First-principles data

r²SCAN gives P_i migration in molybdenum mononitride (MoN) (Pnma, orthorhombic) (at rest P takes a site of N and pushes that atom out, at the highest saddle for diffusion within the (100) plane, P next to 1 N, host N displaced off the lattice sites) a shortest P-N interatomic distance of 1.60 Å, a d(P–V_N) with the vacancy at the nearest ideal N site of 0.98 Å and a jump length λ of the phosphorus atom of 1.74 Å.